{"compound": "Mo1 Re2 Te6", "space_group": "C2/m", "method": "LDA", "remark": "doubtful: it includes the strain energy of another functional's geometry", "formation energy [eV/atom]": 0.00}
{"compound": "Co7 Pt1", "space_group": "Fmm2", "method": "LAK", "remark": "doubtful: it includes the strain energy of another functional's geometry", "formation energy [eV/atom]": -0.01}
{"compound": "W4Te3", "space_group": "R-3m", "method": "SCAN+rVV10", "remark": "doubtful: it includes the strain energy of another functional's geometry", "formation energy [eV/atom]": 0.68}
{"compound": "C₁₈H₁₅ClF₃NO", "space_group": "P1", "method": "LDA", "remark": "doubtful: it includes the strain energy of another functional's geometry", "formation energy [eV/atom]": -0.31}